{"compound": "P63/mcm Zr5Ge3(10-10) on I4/mmm TiAl3(001)", "method": "r2SCAN+rVV10", "work of separation [J/m²]": 3.40, "shortest distance across [Å]": 2.71, "contact potential [eV]": 0.05}
{"compound": "Al(111) on C-ended Ti3AlC(001) (antiperovskite structure)", "method": "r2SCAN+rVV10", "spacing [Å]": 1.87}